Simulation summary

hydroxylated monoclinic HfO2(-111), with 2.3 terminal OH and 2.3 bridging OH per nm², after adsorbing 3.1 HF per nm² (1.31 nm² cell) was studied in r2SCAN+rVV10, where its shift of the vacuum level from the unmodified surface (against the potential deep in the slab) equals 0.03 eV. the sublimation 1/2 Cu2(C5H10NSe2)4(s) → CuC10H20N2Se4(g) (C5H10NSe2 has SMILES CCN(CC)C(=[Se])[Se-]) (molecular solid crystallizing in P21/c, primitive cell containing 2 formula units) was studied in r2SCAN+rVV10//rev-vdW-DF2 (remark: the same calculation in rev-vdW-DF2 missed its lab check on differences between like compounds), where its static sublimation energy (no vibrations) equals 177.6 kJ/mol and its sublimation enthalpy at 298 K (estimated as the static energy minus 2RT) equals 172.7 kJ/mol. Within transition-state theory on rev-vdW-DF2 with r2SCAN+rVV10's prefactor, an individual copper adatom on the surface of monolayer 1T-PtSe2 (remark: the same calculation in r2SCAN+rVV10 missed its lab check on barriers; only a scale, as the barrier is under 3 kT) is found to have a rate per path of hopping in the easiest direction (250 °C) of 1e+11 s⁻¹ and a rate per path of hopping in the easiest direction (400 °C) of 1.9e+11 s⁻¹. Within HSE06 ΔSCF on r2SCAN+rVV10 geometries, an F atom (bonded to Ta; accepting an H bond from O; one of 5 alike) of intact adsorbed TaF5 on surface-hydroxylated (0001) α-Al2O3 (areal density of bridging OH = 15.3 nm⁻²) (θ = 0.73 nm⁻²) (remark: its lab check passed, but had no case like this; a bond of the surface opens) is found to have a core-level F 1s binding energy (from the vacuum level of the adsorbate-free surface, calibrated to one measured line) of 690.19 eV. An O atom (bonded to 2 Ga and 2 Zn; 3.60 Å from the defect) at an O vacancy (charge 0; the missing O was bonded to 1 In and 3 Ga; nearest metals Ga at 1.4 Å, Ga at 1.5 Å, Ga at 2.4 Å, In at 2.4 Å and Ga at 3.2 Å) in amorphous 1:3:2 indium-gallium-zinc oxide was studied in r2SCAN meta-GGA (remark: such values missed their lab check; a learned potential made the glass), where its quadrupole coupling C_Q of ¹⁷O equals 3.95 MHz and its field-gradient asymmetry η equals 0.25. the aqueous oxidation of the In-As bond of In(OH)2(H2O)-AsH2 (a cluster model of InAs) by H2O2 with H3O⁺ (3 further explicit waters, etchant at 1 mol/L, its parts already together, multistep oxidation) was studied in ωB97M-V/SMD//B3LYP-D4 (remark: this method missed its lab check; probably too high, as this functional overestimates saddles with a long O-O bond; includes the metal's uptake of water; the metal may hold too few waters), where its Gibbs energy of the first transition state relative to the separated reactants (As-O forms, O-O breaks and 2 H transfers, 25 °C) equals 67.8 kJ/mol. Within a collision-limit estimate on PBE0-D3(BJ), the gas-phase reaction [Zn(SiH3)2]2 → 2 Zn(SiH3)2 (remark: not checked against measurements; at the collision or kT/h limit) is found to have a log10 of an upper bound on the high-pressure rate constant in s⁻¹ (400 °C) of 13.1. An O atom (bonded to 3 Zn; to 4 Zn without the defect; 3.87 Å from the defect) at interstitial H (charge -1; as a hydroxyl; nearest metals Ga at 2.3 Å, Zn at 2.4 Å, Zn at 2.5 Å, Zn at 2.6 Å and Zn at 2.6 Å) in amorphous 1:3:6 indium-gallium-zinc oxide was studied in LAK on r2SCAN geometries (remark: such values missed their lab check; a learned potential made the glass; metals trap two of the electrons, and in HSE06 such forms are almost never as stable as charge +1; includes a lasting rearrangement of the glass), where its quadrupole coupling C_Q of ¹⁷O equals -1.78 MHz. the gas-phase dissociation TiCp(OH) → TiCp + OH was studied in r2SCAN-D4//ωB97X-D3(BJ) (remark: not checked against measurements; a ground state's spin is unsure), where its bond dissociation energy at 0 K equals 5.46 eV. Within rev-vdW-DF2//r2SCAN+rVV10, the etch reaction MnCl2(s) + 2 pyridine(g) → MnCl2(py)2(g) (py = pyridine) of bulk solid phase of MnCl2 (R-3m) (remark: only r2SCAN+rVV10 has a lab check's verdict) is found to have an overall reaction energy per atom removed of -0.25 eV. Within HISS + transition-state theory with a kT/h prefactor, a Si dangling bond (backed by two Si and one O) near the interface of SiO2 on Si(001) under 1.5% biaxial tension (0.7 Å into the Si from interface 2, total charge 0, reaction: Si• + H2 → Si-H + H) (remark: one path at one site in one model; the released atom ends up bonded, not free; the same calculation in HSE06 missed its lab check) is found to have a log10 of the zero-point-corrected forward rate per second (at 125 °C) of 6.1 and a log10 of the zero-point-corrected forward rate per second (at 400 °C) of 9.1. Within HSE06 hybrid DFT, a vacancy of Ge next to a vacancy of Si in zinc-blende SiGe (F-43m) (an ordered alloy, charge +1, spin 1/2, about Cs symmetry, nucleus: Si with 4 Ge at 2.40 Å, 11.74 Å from the atom with the most spin) is found to have a net spin on the atom (in its Voronoi cell) of 0.007 electrons, a net s spin on the atom (in its PAW sphere) of 0.001 electrons and a net p spin on the atom (in its PAW sphere) of 0.002 electrons.